According to DFT (PBEsol), GaPOS₃ (space group P1) has a VRH shear modulus G of 18.40 GPa, an aggregate Young's modulus Y (VRH) of 44.52 GPa, a Poisson's ratio (Hill) of 0.210, a longitudinal wave speed cL in a polycrystal of 4.179 km s⁻¹ and an aggregate shear-wave velocity VS of 2.532 km s⁻¹. According to DFT (LDA), 1T-TiS₂ (space group P3̄m1) (-2% uniaxial deformation along [112̄0]) (remark: without LO-TO splitting) has a highest optical phonon frequency at Γ of 398 cm-1. According to r²SCAN+D3(BJ)-ATM, ZnCdCl4 (space group P2221) has an ε∞ (isotropic average) of 2.841 and a static refractive index n(0) averaged over directions of 1.685. At the DFT (PBEsol) level, Zn₆S₃Se₂Te (space group P3m1) shows a VRH shear modulus G of 29.41 GPa, an aggregate Young's modulus Y (VRH) of 76.93 GPa, a second-order elastic constant C11 of 108.0 GPa, a second-order elastic constant C12 of 49.05 GPa and a second-order elastic constant C13 of 39.31 GPa. According to TASK, scandium indium aluminum nitride (Sc₂InAl₂N₅) (space group R3̄m) has a hole eff. mass (directional harmonic avg.) of 0.635 m0. At the hybrid DFT (HSE06) level, intermetallic Nb₃Au₂ (space group I4/mmm) (+2.4% (001) biaxial strain, out-of-plane dimension fixed) shows an electronic density of states near the Fermi level (within about 0.2 eV) of 0.528 states/eV per atom, an energy relative to the unstrained structure of 25.60 meV atom⁻¹ and an average in-plane stress (σxx + σyy)/2 (tensile > 0) of 9.181 GPa. According to DFT (r2SCAN), cesium rubidium cadmium phosphide (CsRbCd₂P₂) (space group P4mm) (under biaxial strain of -1.6% in the (001) plane) has an energy relative to the unstrained structure of 2.927 meV atom⁻¹ and an average in-plane stress (σxx + σyy)/2 (tensile > 0) of -1.043 GPa. At the r²SCAN+D3(BJ) level, Cs2Na2HgSb2 (space group R-3m) shows an average electron effective mass of 0.30 m0. According to DFT (r2SCAN), GaAsS4 (space group I-4) (at 1.5 GPa) has a lattice parameter a of 5.457 Å, a c of 9.173 Å, a ρ of 3.318 g/cm³, an average nearest-neighbour interatomic distance of 2.193 Å, a minimum first-shell coordination distance d_min of As of 2.176 Å and a longest As bond length in the first coordination shell of 2.176 Å. At the RPA@r²SCAN level, potassium scandium selenide (KScSe₂) (space group P3̄m1) shows an E_form of -1.84 eV per atom. According to r²SCAN+D3(BJ)-ATM, intermetallic Au₂CuSn (space group R3m) has an E_form of 0.00 eV per atom. According to DFT (r2SCAN), In₂SMoO₈ (space group Cmmm) (remark: doubtful) has a hole eff. mass (directional harmonic avg.) of 1.064 m0. According to DFT (PBEsol), barium tin fluoride (BaSnF₆) (space group Fm3̄m) (+1.6% (001) biaxial strain, out-of-plane dimension fixed) has a static relative permittivity of 5.1. According to BEEF-vdW, Cr2InGaO6 (space group Pm) has a largest atomic spin magnetic moment of 2.885 μB. According to DFT (PBEsol), intermetallic YTi₂Al₆ (space group P6/mmm) has a bulk elastic modulus of 99 GPa. According to HSE12, 4H-ZnS (+1.6% uniaxial deformation along [0001]) has a computed smallest direct gap of 3.719 eV. In experiments on unstrained ZnS (4H, P63mc), the band gap is 3.85 eV. According to DFT (r2SCAN), intermetallic SrPdNiZn (space group R3m) has a ρ of 6.306 g/cm³, an average nearest-neighbour interatomic distance of 2.606 Å, a lattice parameter a of 4.301 Å, a c of 15.68 Å and a mean bond length between the Pd site and its 6 nearest neighbours of 2.505 Å. According to DFT (r2SCAN), cadmium mercury zinc selenide (Cd₂HgZnSe₄) (space group I4̄) has an atomic volume of 27.3 Å³/atom. At the PET-OMat-S (machine-learned potential) level, copper nickel gold nitride (CuNi₂AuN) (space group P4/mmm) shows a VRH shear modulus G of 62.92 GPa, an aggregate Young's modulus Y (VRH) of 169.5 GPa, a second-order elastic constant C11 of 302.8 GPa, a second-order elastic constant C12 of 156.7 GPa, a second-order elastic constant C13 of 125.6 GPa and a second-order elastic constant C33 of 253.8 GPa. According to DFT (LDA), magnesium silver phosphide (MgAgP) (space group P4/nmm) has a second-order elastic constant C44 of 40.50 GPa, a Poisson's ratio (Hill) of 0.327, a longitudinal wave speed cL in a polycrystal of 5.174 km s⁻¹, an aggregate shear-wave velocity VS of 2.623 km s⁻¹ and a θD from the mean sound velocity of 341.8 K. According to SevenNet-0 (machine-learned potential), Ti₂SiGeO₈ (space group I4̄m2) (keeping the Hf₂SiGeO₈ lattice) has a min. optical phonon freq. at Γ (imag. as negative) of -135.8 cm-1. At the DFT (r2SCAN) level, Zn₂Mg₃S₃Se₂ (space group R3m) (-2.25% uniaxial deformation along [11̄00]) shows an atomic volume of 22.6 Å³/atom. According to WC, Zn₂CdSeTe₂ (space group P3m1) (remark: doubtful: the gap is so narrow that the bands may be crossed or inverted) has a computed smallest direct gap of 0.077 eV. At the mTASK level, AlAgGeO₄ (space group I4̄) (remark: doubtful) shows a hole eff. mass (directional harmonic avg.) of 4.133 m0. According to evGW0@r²SCAN, AlGaSeS (space group P3m1) (under biaxial strain of -3% in the (0001) plane) has a computed smallest direct gap of 3.639 eV. At the DFT (LDA) level, Ga₂SbTeSe₃ (space group Cm) (remark: doubtful: it includes the strain energy of another functional's geometry) shows an E_form of -0.27 eV per atom. At the DFT (r2SCAN) level, intermetallic RhCu₂Ga (space group P4/mmm) shows a min. optical phonon freq. at Γ (imag. as negative) of 144.1 cm-1. According to PET-MAD-S 1.6 (machine-learned potential), Al₃BN₂As₂ (space group Cm) has a min. optical phonon freq. at Γ (imag. as negative) of 124.0 cm-1. According to rVV10, CaF2-type CoSi₂ (-1% uniaxial deformation along [111]) has an electronic density of states near the Fermi level (within about 0.2 eV) of 0.361 states/eV per atom, a Fermi velocity averaged over the Fermi surface of 7.204 10⁵ m/s, an energy relative to the unstrained structure of 1.052 meV atom⁻¹ and a uniaxial stress (tension positive) of -2.469 GPa. According to DFT (r2SCAN), perovskite InBiO₃ (space group Pna2₁) (under biaxial strain of -1.2% in the (001) plane) has an energy relative to the unstrained structure of 2.255 meV atom⁻¹ and an average in-plane stress (σxx + σyy)/2 (tensile > 0) of -2.076 GPa. According to PET-OMat-S (machine-learned potential), intermetallic CuPt₂Zn (space group I4̄m2) has a VRH shear modulus G of 36.57 GPa, an aggregate Young's modulus Y (VRH) of 102.5 GPa, a second-order elastic constant C11 of 199.5 GPa, a second-order elastic constant C12 of 158.0 GPa, a second-order elastic constant C13 of 157.6 GPa and a second-order elastic constant C33 of 208.8 GPa. According to PET-OMAD-S (machine-learned potential), TaSi4C3Ge2 (space group Cm) has an E_form of 0.22 eV per atom.